cubic Cu in No. 225, (100) cleavage with Hf replacing Cu atoms at the fracture plane, 1 Hf per 4 primitive in-plane unit cells (planar density 3.92 × 10¹⁴ cm⁻²), electrically neutral cell, fracture plane between layers initially 1.79 Å apart / DFT-r2SCAN (remark: this method missed its lab check) / E$_{seg}$ per Hf atom (bulk → relaxed cleavage surface, negative values weaken cohesion): -0.07 eV / relative change in relaxed cleavage energy compared with the pristine crystal: -1.3 %